First-principles data

BaLa8Co4 in I4/m; DFT (r2SCAN); formation enthalpy 0.03 eV per atom